Computed values

| formula | symmetry | theory | result |
|---|---|---|---|
| tetragonal WCo3Si5 | I-4m2 | GFN1-xTB (tight binding) | elastic constant C44 56.69 GPa; Poisson's ratio (Hill average) 0.361; longitudinal speed of sound in a polycrystal 6.119 km/s; transverse speed of sound in a polycrystal 2.855 km/s; elastic Debye temperature 393.5 K |
| monoclinic TiV2NbO8 | P2/m | PBEsol | calculated band gap 0.0 eV |